First-principles data

| compound | symmetry | case | method | remark | result |
|---|---|---|---|---|---|
| AgGaAlP5 | I-4 | (001) surface | r2SCAN | may be polar | surface energy σ 0.7 J/m^2 |
| TlGaAl2As4 | I-42m | - | r²SCAN+rVV10 | - | density 5.38 g/cm3; E_hull (compound itself excluded from the hull) 40 meV per atom; E_coh 3.52 eV atom⁻¹ |